Computed values

an O vacancy near the interface of amorphous SiO2 on amorphous InGaZnO4, 4.3 Å into the amorphous InGaZnO4 from interface 2, at a site bonded to 4 Zn by r2SCAN meta-GGA (remark: one site in one model; shallow levels aren't counted; a nearby site is lower; a lower state of another sort isn't counted; a lower structure may be missing) → thermodynamically stable charge state for all Fermi levels in the gap of amorphous InGaZnO4 2 e